Simulation summary

Cu2MgSiSeS3 (Cm), (001) surface
functional: r2SCAN meta-GGA
γ$_{surf}$: 0.41 J/m2

Zn$_{16}$Si$_{16}$Sb$_{31}$N (P1, no. 1), NSP calculation
functional: HSEsol
mass density: 5.22 g cm⁻³

Co$_{4}$GaGe$_{3}$ (R3, no. 146)
functional: r2SCAN meta-GGA
mass density: 8.87 g cm⁻³
energy relative to the most stable decomposition products: 39 meV/atom
atomisation energy per atom: 4.26 eV/atom
N(E$_{F}$): 0.19 per eV per atom

(111)-oriented LiPd$_{2}$Al surface (Fm$\bar{3}$m, no. 225)
functional: r2SCAN meta-GGA
γ$_{surf}$: 1.33 J/m2

(120)-oriented Mg$_{4}$CdTe$_{5}$ surface (I$\bar{4}$, no. 82)
functional: r²SCAN+rVV10
γ$_{surf}$: 0.45 J/m2

Ta$_{3}$Hg$_{2}$N (P4$_{1}$32, no. 213)
functional: r2SCAN meta-GGA
compression modulus: 217 GPa

(101)-oriented L-SbOF surface (Pnma, no. 62)
functional: r²SCAN+rVV10
γ$_{surf}$: 0.21 J/m2

(131)-oriented BaLaGa$_{3}$O$_{7}$ surface (Cmm2, no. 35)
functional: r2SCAN meta-GGA
γ$_{surf}$: 1.09 J/m2

ZrMoO$_{4}$ (P$\bar{1}$, no. 2)
functional: r2SCAN meta-GGA
mass density: 6.06 g cm⁻³
atomisation energy per atom: 6.58 eV/atom

Ca$_{5}$Ga$_{2}$N$_{4}$ (Cmce, no. 64)
functional: DFT (PBEsol)
cell volume per atom: 17.1 Å³/atom

LiZnAsO$_{4}$ (I$\bar{4}$, no. 82)
functional: r²SCAN+rVV10
net magnetic moment μ: 0.00 Bohr magnetons per atom

(11$\bar{2}$0)-oriented Zr$_{3}$Cu$_{4}$Si$_{2}$ surface (P$\bar{6}$2m, no. 189)
functional: r2SCAN meta-GGA
γ$_{surf}$: 2.07 J/m2

Y$_{5}$PdSe$_{4}$ (C2/m, no. 12)
functional: r2SCAN meta-GGA
cell volume per atom: 24.2 Å³/atom

TaAlGe (Fdd2, no. 43)
functional: r2SCAN meta-GGA
formation energy from the elements: -0.30 eV/atom

Ga$_{2}$GeO$_{5}$ (P$\bar{1}$, no. 2)
functional: HSE06 hybrid DFT
calculated band-gap energy: 4.61 eV

(110)-oriented CuMg$_{2}$GaS$_{4}$ surface (Pmn2$_{1}$, no. 31)
functional: r²SCAN+rVV10
valence band maximum below the vacuum level: 5.37 eV

(110)-oriented Sr$_{4}$Zr$_{3}$TiO$_{12}$ surface (I4mm, no. 107)
functional: r²SCAN+rVV10
γ$_{surf}$: 1.38 J/m2

Ni$_{2}$InGe (P2$_{1}$/m, no. 11)
functional: r2SCAN meta-GGA
cell volume per atom: 15.2 Å³/atom

Y$_{8}$Pd$_{7}$AgBi$_{8}$ (F$\bar{4}$3m, no. 216)
functional: r2SCAN meta-GGA
formation energy from the elements: -0.97 eV/atom

(101)-oriented Lu$_{2}$Cu$_{2}$O$_{5}$ surface (Pna2$_{1}$, no. 33)
functional: r2SCAN meta-GGA
remark: may be polar
γ$_{surf}$: 1.28 J/m2

(11$\bar{2}$2)-oriented Y$_{5}$CuPb$_{3}$ surface (P6$_{3}$/mcm, no. 193)
functional: r²SCAN+rVV10
γ$_{surf}$: 1.23 J/m2

Mg$_{4}$ZnSe$_{5}$ (Cmc2$_{1}$, no. 36)
functional: r²SCAN+rVV10
net magnetic moment μ: 0.00 Bohr magnetons per atom

(001)-oriented Dy$_{5}$Si$_{2}$B$_{8}$ surface (P4/mbm, no. 127)
functional: r2SCAN meta-GGA
r²SCAN adsorption energy E$_{ads}$ of molecularly adsorbed CH$_{4}$: -0.11 eV

V$_{2}$Re (P$\bar{3}$m1, no. 164)
functional: r2SCAN meta-GGA
cell volume per atom: 13.6 Å³/atom

Ca$_{2}$CuGa (Pmc2$_{1}$, no. 26)
functional: r²SCAN+rVV10
cell volume per atom: 24.9 Å³/atom

MnPtAl (P6$_{3}$/mmc, no. 194)
functional: r2SCAN meta-GGA
formation energy from the elements: -0.83 eV/atom

GdMnB$_{4}$ (Pbam, no. 55)
functional: r2SCAN meta-GGA
remark: the magnetic order is undecided
maximum magnetic moment on an individual atom: 6.99 Bohr magnetons
magnetization: 1.00 T
absolute DOS spin polarization at E$_{F}$: 26 %
E(lowest non-FM order) − E(FM): -56 meV per magnetic atom

HoVO$_{3}$ (Pnma, no. 62)
functional: r²SCAN+U
formation energy from the elements: -3.33 eV/atom

Cs$_{6}$InAs$_{3}$ (P2$_{1}$/m, no. 11)
functional: r2SCAN meta-GGA
shear modulus μ: 8 GPa
E-modulus: 20 GPa

HfZn (Pm$\bar{3}$m, no. 221)
functional: r2SCAN meta-GGA
remark: −3.13 eV on another face
O adsorption energy (r2SCAN): -3.783 eV

YZnSn$_{2}$ (P4/nmm, no. 129)
functional: the RPA on formation and cohesion (on r²SCAN's orbitals)
remark: from white Sn
ΔE$_{f}$^RPA: -0.56 eV/atom

Cu$_{2}$InAlSeS$_{3}$ (P1, no. 1), Zn replacing Al (Zn$_{\mathrm{Al}}$)
functional: a hydrogen-like model (on r²SCAN's band mass)
remark: a hydrogen-like estimate
acceptor ionisation energy (E$_{A}$ − E$_{V}$): 0.11 eV
energy separation between the deepest defect level and the nearest band edge: 0.11 eV